* potassium strontium chromium oxide K2SrCr2O8 (R-3m, No. 166), (01-12) surface, O termination above K, from the bulk band edges: DFT-r2SCAN electron affinity 3.9 eV
* Sr3Cu2O5 (Immm), (110) surface, ending in 2 O over Sr3Cu2O3, from the bulk band edges: DFT-r2SCAN electron affinity 4.4 eV
* Ho2Zn(SO4)2(TeO3)2 (P-1, No. 2), (0 1 1) surface, O termination above a half-occupied layer of S2O2, O, O and Ho, from the bulk band edges: DFT-r2SCAN (remark: 4f levels left out) electron affinity 5.0 eV
* silver platinum gallium oxide AgPtGaO4 (Imma, No. 74), (1 0 1) surface, a half-occupied layer of Ga termination above Ag, from the bulk band edges: DFT-r2SCAN electron affinity 4.5 eV
* CsOH·2H2O (Pca21, No. 29), (1 1 0) surface, 2 H (out of OH2) termination above OH3 (out of O2H4), a half-occupied layer of H, OH (out of O2H4), O (out of OH2) and OH, from the bulk band edges: DFT-HSE06 electron affinity 0.1 eV
* gadolinium tungsten oxide Gd2W4O15 (P21/c, No. 14), (0 1 0) surface, a half-occupied layer of O termination above O, O, W, O, a half-occupied layer of O and W, from the bulk band edges: DFT-HSE06 electron affinity 4.5 eV
* anti-K2NiF4-type K4OBr2, (1 1 0) surface, a half-occupied layer of K termination above K2OBr2, from the bulk band edges: DFT-HSE06 electron affinity 0.2 eV
* hafnium triselenide (P21/m, No. 11), (1 0 -1) surface, Se termination above 2 Se, from the bulk band edges: r²SCAN+rVV10 electron affinity 4.8 eV
* NH4Ga(NH3)F4 (C2/m, No. 12), (1 1 0) surface, H termination above H and NH2, from the bulk band edges: DFT-HSE06 electron affinity 0.8 eV
* SbAsSe3 (P21/m, No. 11), (1 1 3) surface, Se termination above SbAsSe, Se and Se, from the bulk band edges: DFT-HSE06 electron affinity 4.8 eV
* SnGe2Si (I-42d), (101) surface, ending in Ge over Sn, from the bulk band edges: DFT-r2SCAN electron affinity 3.8 eV
* C6H6CdN10O2S (P-1, No. 2), (1 0 1) surface, NS termination above N, from the bulk band edges: DFT-HSE06 electron affinity 2.6 eV
* Cd8Te7Se (F-43m, No. 216), (1 1 0) surface, Cd4Te3Se termination above Cd4Te4, from the bulk band edges: r²SCAN+rVV10 electron affinity 4.5 eV
* vanadium sesquioxide (Iba2, No. 45), (1 1 0) surface, V termination above 3 O, from the bulk band edges: r²SCAN+U electron affinity 3.5 eV
* CaAl2Se2S2 (Cccm, No. 66), (1 1 3) surface, CaAl2 termination above S, from the bulk band edges: DFT-HSE06 electron affinity 2.3 eV
* potassium hydride (Fm-3m, No. 225), (1 1 0) surface, KH termination above KH, from the bulk band edges: DFT-HSE06 electron affinity 0.1 eV
* BaCr2(P2O7)2 (P-1), (01-1) surface, ending in O (out of CrO) over Cr (out of CrO) and O, from the bulk band edges: DFT-HSE06 electron affinity 2.5 eV
* Cs3As5O9 (P31m, No. 157), (11-20) surface, 2 Cs termination above 2 O, from the bulk band edges: DFT-r2SCAN electron affinity 0.6 eV
* copper gold fluoride CuAuF5 (P-1, No. 2), (0 1 -1) surface, F termination above F and CuAuF, from the bulk band edges: DFT-HSE06 electron affinity 6.2 eV
* lead palladium bromide Pb2PdBr6 (P21/c, No. 14), (1 0 0) surface, Br termination above Pb, from the bulk band edges: DFT-HSE06 electron affinity 4.9 eV
* KCdZn2(BO3)2F (P-31c), (0001) surface, ending in KF over Zn, from the bulk band edges: DFT-HSE06 electron affinity 1.3 eV
* MgGeF6 (R-3), (10-11) surface, ending in half a plane of Mg over F, from the bulk band edges: DFT-HSE06 electron affinity 3.7 eV
* calcium scandium titanium oxide CaSc2TiO6 (R3, No. 146), (11-20) surface, 2 O termination above O, from the bulk band edges: DFT-HSE06 electron affinity 1.9 eV
* BaCaSn intermetallic (Pnma, No. 62), (0 0 1) surface, Ba termination above Sn, from the bulk band edges: DFT-HSE06 electron affinity 1.9 eV